Calculated properties

TASK run on substitutional As on a threefold-coordinated C site with three Si neighbors near the 4H-SiC/SiO2 interface (polar faces), 0.9 Å into the 4H-SiC from interface 2, the C face, (000-1), of 4H-SiC against SiO2 (remark: one site in one model; one charge is only metastable; the same calculation in HSE06 missed its lab check) finished: thermodynamic charge-state transition energy (+1/0) measured from the valence band top of 4H-SiC = -0.07 eV